First-principles data

We ran optB88-vdW on Ga3AlNSbAs2 (Pm) (remark: doubtful: it includes the strain energy of another functional's geometry) and found that its mixing enthalpy with respect to Pm Ga3AlNAs3 and Pm Ga3AlNSb3 is 22.75 meV/atom.